Calculated properties

Q: What does r²SCAN+rVV10 give for a surface N atom (bonded to 2 H, and to F of the adsorbate; donating an H bond to F, donating an H bond to N; 1.6 Å above the adsorbate-free surface's top heavy atom) beside reacted F2 (split into FH2N (with NH2 from the slab, with no bond to the surface) and F (on Si)) on β-Si$_3$N$_4$(0001) surface with 6.0 NH$_2$ and 6.0 NH groups per nm² (areal coverage of 0.67 per square nanometer) (remark: other products may be lower)?
A: The shortest bond length N-H is 1.02 Å, the longest bond length N-H is 1.03 Å, the bond length N-F (to the adsorbate) is 1.45 Å, the hydrogen-bond length from H to its acceptor (donated to N) is 2.31 Å and the hydrogen-bond length from H to its acceptor (donated to F) is 2.09 Å.